Simulation summary

C15H10F3N5O2 in P-1; r2SCAN+rVV10; mean electron effective mass: 4.90 m_e
AgKGeF6 in P312, No. 149; DFT-r2SCAN; mean electron effective mass: 0.65 m_e
CoTi2O5 in C2/c; r2SCAN+U; mean electron effective mass: 4.30 m_e
CdScPuO6 (cadmium scandium plutonium oxide) in P-31c, No. 163; DFT-r2SCAN; mean electron effective mass: 2.70 m_e
Cs2KAlP2 (cesium potassium aluminum phosphide) in Ibam, No. 72; r2SCAN+rVV10; mean electron effective mass: 0.38 m_e
RbLiSi2O5 in P21; DFT-r2SCAN; mean electron effective mass: 0.49 m_e
Mo4O11 (molybdenum oxide) in P1, No. 1; r2SCAN+U; mean electron effective mass: 0.91 m_e
ZrCsBS4 in P2_1/m, No. 11; DFT-r2SCAN; mean electron effective mass: 1.50 m_e